[r²SCAN+rVV10] a single Ni adatom on W(110) under 3% of biaxial compression (remark: this method missed its lab check on metal adatoms): adsorption energy referenced to the isolated gas-phase atom (negative if bound) = -4.726 eV
[PBEsol on HSE06 geometries] beta-gallium oxide (C2/m), titanium–hydrogen defect pair (Ti_{Ga}–H_{i}), charge +1, spin 1/2, on the Ga site with 6 O at a mean 2.00 Å, about C1 symmetry, nucleus: Ti with 6 O at 1.95 to 2.21 Å, part of the defect and with the most spin (remark: not checked against measurements): e²qQ/h of ⁴⁷Ti = -26.4 MHz
[LAK on r²SCAN geometries] crystalline BAs (F-43m) containing 3.12 Si_As impurities per hundred As sites (1.1×10²¹ cm⁻³), periodic array of neutral dopants, at the undoped r2SCAN lattice, no spin-orbit coupling (remark: the same calculation in HSE06 missed its lab check): computed ΔEg (undoped host, same hole density, jellium background) = 0.018 eV, optical effective mass of the undoped host with the same number of holes in a jellium background = 0.358 m_0, unscreened plasma energy of the pristine host with as many holes and a uniform compensating background charge = 2.10 eV
[binary-encounter-Bethe (BEB) theory on G0W0 levels//ωB97X-D3(BJ)] gaseous Sn(OAc), name: (acetato)tin (remark: not checked against measurements): total electron-impact ionization cross section at 50 eV = 11.6 Å², total electron-impact ionization cross section at 70 eV = 12.2 Å², total electron-impact ionization cross section at 100 eV = 11.8 Å², total electron-impact ionization cross section at 200 eV = 9.37 Å², total electron-impact ionization cross section at 500 eV = 5.54 Å², total electron-impact ionization cross section at 1000 eV = 3.37 Å²
[PBEsol] AlN (wurtzite), Zn content 8.33% and Ti content 8.33% of cation sites, (0001) film at -3% biaxial strain, one quasi-random Al40Zn4Ti4N48 cell, uniform polarization reversal through the layered hexagonal structure (remark: not checked against measurements): energy barrier for polarization reversal = 556.7 meV per formula unit, energy offset of the reversed-polarization state from the starting state, without dopant migration = 4.0 meV per formula unit, ferroelectric polarization Ps along c, half of the total reversal 2P_s = 145.4 μC/cm2
[r²SCAN+rVV10] Sc/P co-doped tetragonal HfO2 (P42/nmc) with 6.25% Sc and 6.25% P on the cation sites, stress-free, one quasi-random Hf28Sc2P2O64 cell (remark: the tetragonal cell is distorted, and is tetragonal only on average): effective CN of Sc = 6.4, average bond length lav of Sc = 2.156 Å, effective CN of Hf = 6.4, average bond length lav of Hf = 2.121 Å, effective CN of P = 4.0, average bond length lav of P = 1.560 Å
[HSE06 ΔSCF on r²SCAN+rVV10 geometries] clean AlN(10-10), C atom (bonded to 3 C) of adsorbed Pt(MeCp)Me3 (with a ligand detached from its metal), coverage 1.08 per nm² (remark: not checked against measurements; partly dissociated, with a bond stretched by over 18%): core-level C 1s binding-energy shift (relative to C bonded to 3 C and Pt in gaseous Pt(MeCp)Me3) = -1.03 eV
[rev-vdW-DF2] SiH2CH3 adsorbed on Si-terminated tetragonal MoSi2(112) precovered with 3.6 (Cp) per nm², 1.65 nm² cell (remark: the layer rearranges into a higher form than its reference, and a lower one may exist; the search may have missed a lower arrangement of the layer): total net Bader charge summed over the adsorbate atoms = -0.33 e, Δφ on adsorption = -0.11 eV, wavenumber of the stiffest harmonic adsorbate mode = 3085 cm⁻¹
[rev-vdW-DF2] α-cristobalite SiO2(101) slab bearing 4.9 single silanols (≡Si-OH) per square nanometer of surface, band of the N-Si stretch of SiH bonded to two N and O (mixed with the symmetric N-C stretch of CH3 bonded to N; one mode per cell) at the reacting site after the step Hf-O-H* + SiH(NMe2)3 → Hf-O-SiH(NMe2)2* + HNMe2 (earlier: HfCl4 binds at O-H and loses Cl as HCl, then H2O replaces the grafted group's Cl with OH, releasing HCl (three times)), 1.6 nm² cell (remark: not checked against measurements; the product may have lower forms): integrated IR absorption intensity per cell, polarised along the surface normal = 2.2 km/mol
[ωB97M-V//ωB97X-D3(BJ)] product complex of the gas-phase protolysis ScCp2Cl + HCl → ScCpCl2 + CpH, singlet (remark: not checked against measurements): enthalpy relative to the separated reactants at 298 K = -69.3 kJ mol⁻¹
[PBEsol ΔSCF on r²SCAN+rVV10 geometries] bare (111)-oriented iridium surface, surface Ir atom (bonded to 9 Ir, and to N of the adsorbate; 0.1 Å above the adsorbate-free surface's top heavy atom) beside intact adsorbed HNEt2, coverage 0.98 per nm² (remark: its lab check passed, but had no case like this): Ir 4f7/2 binding energy (referenced to the Fermi level, calibrated to one measured line) = 60.66 eV, EB(Ir 4f7/2) − EB(substrate Ir 4f7/2) = -0.14 eV
[HSE06 on r²SCAN geometries] amorphous In-Zn-O with In:Zn = 2:1, O atom (bonded to 3 In and 1 Zn; 3.34 Å from the defect) at an O vacancy with one H 2.8 Å away (charge -1; as H on metal; the missing O was bonded to 3 In; the metals nearest to the vacant site are In at 1.4 Å, Zn at 2.0 Å, Zn at 2.4 Å, In at 2.5 Å and Zn at 3.2 Å) (remark: such values missed their lab check; a learned potential made the glass; the structure isn't a minimum in HSE06; it may ionize in a larger cell; metals trap two of the electrons, and in HSE06 such forms are almost never as stable as charge +1): ¹⁷O C_Q = 1.94 MHz
[optB88-vdW on rev-vdW-DF2 geometries] bare α-Al2O3(1-102), ordered monolayer of the thiol C10H5F17S (R-SH → RS* + H*, R = 1H,1H,2H,2H-perfluorodecyl, H* on a surface anion), 2.05 molecules per nm², 1 per cell (remark: not checked against measurements): monolayer formation energy per molecule from the uncoated substrate and the vapor (negative values favorable) = -2.74 eV
[r²SCAN+rVV10] F-covered GaN(0001) having three F atoms for each four uppermost Ga, etch step *GaF2 + HF(g) → *GaF2-F + H (on 1 N) (HF splitting its H-F bond), 1.05 nm² cell (remark: other bonds change too; the polar slab has an unscreened field; the product isn't quite the equation's): zero-point vibrational energy correction to the reaction energy, separated reactants to product = 0.13 eV
[HISS] O_i point defect near the interface of a-Hf0.5Zr0.5O2 on a-SiO2, 4.0 Å into the amorphous Hf0.5Zr0.5O2 from interface 1, bonded to 3 Hf + 1 O at charge +2, bonded to 1 Hf + 1 Si at charge -2, Fermi level at the VBM of amorphous Hf0.5Zr0.5O2, against O2 molecules (remark: one site in one model; includes a wider rearrangement of the stack; the defect moves or rebonds away from this site; not converged with the cell's size; not checked against measurements): E^f (q = +2) = -0.54 eV, E^f (q = +1) = 0.55 eV
[r2SCAN] a-InGaZnO (In:Ga:Zn = 3:1:2), O atom (bonded to 2 In and 1 Zn; to 3 In and 1 Zn without the defect; 2.63 Å from the defect) at an O vacancy with one H 4.0 Å away (charge -1; as H on metal; the missing O was bonded to 2 In and 2 Zn; the metals nearest to the vacant site are In at 1.3 Å, In at 1.7 Å, In at 2.8 Å, Zn at 3.8 Å and Ga at 3.8 Å) (remark: not checked against measurements; a learned potential made the glass; metals trap two of the electrons, and in HSE06 such forms are almost never as stable as charge +1; without the cell's charged background, about 0.2 eV higher per unit of positive charge; with the core hole its sign may differ): O 1s XPS binding energy shift (initial-state approximation) referenced to the mean of all O sites in the defect-free film = -0.54 eV, initial-state O 1s core-level binding energy shift relative to the same atom in the defect-free structure = -0.59 eV
[binary-encounter-Bethe (BEB) theory on G0W0 levels//ωB97X-D3(BJ)] gaseous SnH2Br2, name: dibromodihydridotin (remark: not checked against measurements): incident electron energy at maximum ionization cross section = 58 eV
[ωB97X-D3(BJ)] the reactant complex of the gas-phase protolysis Hf(NH2)2Cl2 + NH3 → Hf(NH2)3Cl + HCl, singlet: r_Hf–Cl (bond cleaved in the reaction) = 2.40 Å, Mayer bond order of the Hf–Cl bond broken in the reaction = 0.98, r_H–N (bond cleaved in the reaction) = 1.02 Å, Mayer bond order of the H–N bond broken in the reaction = 0.97, Hf–N separation for the bond created by the reaction = 2.45 Å, Mayer bond index of the Hf-N bond that the reaction creates = 0.31
[LAK on r²SCAN geometries] amorphous Ga-Zn-O with Ga:Zn = 5:1, O atom (bonded to 2 Ga and 1 Zn; 3.57 Å from the defect) at interstitial H (charge -1; as a hydroxyl; nearest metals Ga at 2.3 Å, Zn at 2.4 Å, Ga at 2.6 Å, Ga at 3.1 Å and Zn at 3.2 Å) (remark: such values missed their lab check; a learned potential made the glass; metals trap two of the electrons; the sign means little, as η is near 1): ¹⁷O C_Q = 4.39 MHz
[RPBE on r²SCAN+rVV10 geometries] Pca2_1 Hf0.5Zr0.5O2(111) ferroelectric capacitor with Rh(111) electrodes under short-circuit boundary conditions, 6 cation planes thick, ordered alloy, fcc Rh strained to fit the film, abrupt single-domain model, polarization counted from cubic fluorite, polarized from bottom to top, with one O vacancy just above cation plane 4 from the bottom (by its place in the cubic fluorite), on a site that is threefold in the bulk, one per 45 Å², neutral cell (remark: not checked against measurements; includes a local reversal of the film's polarization; the defect may be spread over several sites; includes a change in the film far from the defect; includes a slide or shear of the stack; includes the electrode's rearranging): E_f(vacancy) (vs. O2 at 0 K, uncorrected) = 4.23 eV
[RPBE on rescaled r²SCAN geometries] hexagonal Ru (ruthenium) (P6_3/mmc), brittle cleavage along a (0001) sheet of Te solutes occupying Ru lattice sites, 3.95 Te per nm² or 1 per 4 primitive cells of the plane, neutral cell, cut between atomic planes 2.13 Å apart (remark: the same calculation in r2SCAN missed its lab check): E_seg per Te atom (bulk → relaxed cleavage surface, negative values weaken cohesion) = -2.74 eV, relative change in relaxed work of separation with respect to the pure crystal = -34.8 %
[PBEsol] Al adatom on Os(0001) (remark: the same calculation in r2SCAN+rVV10 missed its lab check on metal adatoms): adsorption energy referenced to the isolated gas-phase atom (negative if bound) = -4.540 eV
[LAK on r²SCAN geometries] a-InGaZnO (In:Ga:Zn = 4:1:1), O vacancy holding one H (charge 0; as H on metal; the missing O was bonded to 3 In; nearest metals In at 1.9 Å, In at 2.3 Å, In at 2.8 Å, In at 3.1 Å and Ga at 3.1 Å) (remark: not checked against measurements; a learned potential made the glass; the structure isn't a minimum in HSE06; this form is never the stable one in HSE06): standard deviation σ of the entire In, Ga and H hyperfine pattern in ESR = 209.6 mT, rms EPR linewidth ΔB_rms (whole pattern, In, Ga and H hyperfine structure, top-contributing nucleus left out) = 45.3 mT, spin delocalization (participation ratio, fraction of the ~170-atom cell) = 0.046
[HSE06] Mg3CdTe4 (P-43m), interstitial P, an ordered alloy, with the pure elements as reservoirs (remark: a lower state may be missing; not checked against measurements): formation energy with the Fermi level at midgap = 2.63 eV, thermodynamically stable charge state at EF = E_VBM + Eg/2 = -1 e, defect formation energy of the +1 charge state for EF at the valence band edge = 1.42 eV, defect formation energy of the 0 charge state for EF at the valence band edge = 2.70 eV, defect formation energy of the -1 charge state for EF at the valence band edge = 4.01 eV